With SevenNet-l3i5 (machine-learned potential), we obtain for Zr3AlO in Cmcm (+0.5% biaxial strain in the (001) plane) an energy difference ΔE with respect to the unstrained lattice of 0.617 meV/atom and an average of the two in-plane principal stresses (tension taken as positive) of 1.112 GPa.